Calculated properties

According to OFR2, a neutral N interstitial in Ag2Cu [P4/mmm] (24-atom cell) has a density of states N(E) averaged over approximately EF ± 0.4 eV of 0.312 states/eV per atom.
At the GFN1-xTB (tight binding) level, neutral interstitial C in Si2C (disilicon carbide) [P2/m, No. 10] (24-atom cell) (remark: doubtful: it relaxed to a cell whose proportions differ from the given one's by over 8%) shows a density of states N(E) averaged over approximately EF ± 0.4 eV of 0.113 states/eV per atom.
According to r²SCAN+D3(BJ), Al substituting for Sn in NbSnS2Se2 [P-3m1] (1 in 4) has a density of states N(E) averaged over approximately EF ± 0.4 eV of 0.322 states/eV per atom.
At the AM05 level, neutral interstitial In in CoNi2InSb [P-6m2, No. 187] (30-atom cell) shows a density of states N(E) averaged over approximately EF ± 0.4 eV of 0.792 states/eV per atom.
According to HSE, P-site Se in W3P [I-42m, No. 121] (12.5% Se) has a density of states N(E) averaged over approximately EF ± 0.4 eV of 0.488 states/eV per atom.
According to GGA-PBEsol, Y3WHf3N8 [R-3m, No. 166] has a density of states N(E) averaged over approximately EF ± 0.4 eV of 0.291 states/eV per atom.
According to HISS, a neutral Rh vacancy in CaMg2Rh [Cmcm] (32-atom cell) has a density of states N(E) averaged over approximately EF ± 0.4 eV of 0.396 states/eV per atom.
At the DFT-LDA level, Y2SiS [I41/amd] shows a density of states N(E) averaged over approximately EF ± 0.4 eV of 0.291 states/eV per atom.
According to HSE, Sn-site In (site 5 of 5) in Sn5Ge3Si4 [Pm, No. 6] (1 in 10) has a density of states N(E) averaged over approximately EF ± 0.4 eV of 0.092 states/eV per atom.
At the r²SCAN+D3(BJ) level, Ta-site Li (site 2 of 2) in 6R-tantalum disulfide [R3m, No. 160] (1 in 8) shows a density of states N(E) averaged over approximately EF ± 0.4 eV of 0.441 states/eV per atom.
At the GFN1-xTB (tight binding) level, a neutral Ge-on-Si antisite (site 3 of 7) in Si7C3Ge4 [Cm] (42-atom cell) shows a density of states N(E) averaged over approximately EF ± 0.4 eV of 0.053 states/eV per atom.
At the r²SCAN level, Sb substituting for Ti in Ti2Rh [I4/mmm] (1 in 18) shows a density of states N(E) averaged over approximately EF ± 0.4 eV of 0.595 states/eV per atom.
According to GGA-PBEsol, the neutral Ni vacancy (next to 8 Fe and 4 Pt) in Fe3CoPt2Ni2 [Pmmm, No. 47] (32-atom cell) has a density of states N(E) averaged over approximately EF ± 0.4 eV of 0.914 states/eV per atom, a spin polarization P close to the Fermi level of -33.26 %, a total magnetic moment per cell of 47.55 μB and a highest spin magnetic moment among all atomic sites of 2.894 μB.
At the r²SCAN level, the neutral Ba vacancy in ordered Ba0.5Sr0.5Mg2 [F-43m, No. 216] (24-atom cell) shows a density of states N(E) averaged over approximately EF ± 0.4 eV of 0.790 states/eV per atom.
According to HSE, a sheet of TaPtS2Se2 has a density of states N(E) averaged over approximately EF ± 0.4 eV of 0.390 states/eV per atom.
At the HSE level, Pd substituting for Ni in Y2NiAl4Si2 [C2/m] (1 in 4) shows a density of states N(E) averaged over approximately EF ± 0.4 eV of 0.272 states/eV per atom.